MnCo2 (Fd-3m) by SCAN (remark: doubtful: it includes the strain energy of another functional's geometry) → enthalpy of formation -0.07 eV per atom
ThPb (Pm-3m) by PBEsol → enthalpy of formation -0.23 eV per atom
Ba2AgAuIn (Pmmm) by r²SCAN → enthalpy of formation -0.56 eV per atom
FeCu3Ni3 (R3m) by PBEsol → enthalpy of formation 0.03 eV per atom
GeAs4S7 (P-3m1) by HSE06 (remark: doubtful: it includes the strain energy of another functional's geometry) → enthalpy of formation 0.01 eV per atom
In3Al3Sb2As4 (P3m1) by MACE-MPA-0 (machine-learned potential) → enthalpy of formation -0.25 eV per atom
ordered Mo0.5W0.5Ir2Si (P4/mmm) by PET-OMat-S (machine-learned potential) → enthalpy of formation -0.42 eV per atom
Zr4Co2NiZn (R-3m) by mBEEF (remark: doubtful: it includes the strain energy of another functional's geometry) → enthalpy of formation -0.27 eV per atom
Sr2Cu2ZnO2Se2 (I4/mmm) by PBEsol → enthalpy of formation -1.48 eV per atom
ordered Na0.25Li0.75HSe (P2) by HSE06 → enthalpy of formation -0.71 eV per atom
Sr2CdH6 (I4/mmm) by WC → enthalpy of formation -0.46 eV per atom
Y2H2BrI3 (P-6m2), ordered P3m1 structure with 15% unlike-atom pairs by rev-vdW-DF2 → enthalpy of formation -1.55 eV per atom
Cr3Fe3Ge2 (R32) by r²SCAN (remark: doubtful: it includes the strain energy of another functional's geometry) → enthalpy of formation 0.25 eV per atom
BaNbAs2 (R-3m) by PBEsol → enthalpy of formation -0.72 eV per atom
ordered Sr0.5Ca0.5Cu2O3 (Pmm2) by WC (remark: doubtful: it includes the strain energy of another functional's geometry) → enthalpy of formation -1.43 eV per atom
ordered GeS0.4Se0.2Te0.4 (I4mm) by r²SCAN → enthalpy of formation -0.05 eV per atom